Calculated properties

At the GGA-PBEsol level, Al₄ScY (space group F4̄3m) shows a lowest optical phonon at the zone centre (negative if imaginary) of 175.9 cm⁻¹, an electron-phonon coupling constant λ of 0.312 and an electrons' mean free path at 300 K of 6.965 nm. According to DD-RSH-CAM, ordered Sr₀.₅Ca₀.₅S (space group R3̄m) (+3% biaxial strain in the (10-10) plane) has a computed band gap of 4.02 eV. According to DFT-LDA, WPt4 (space group I4/m) has an energy of formation of -0.29 eV per atom. According to Tersoff (force field), ordered Ge₀.₆₂₅Si₀.₃₇₅ (space group Pm) (+3.6% biaxial strain in the (001) plane, other dimensions held) has a lowest optical phonon at the zone centre (negative if imaginary) of 112.8 cm⁻¹.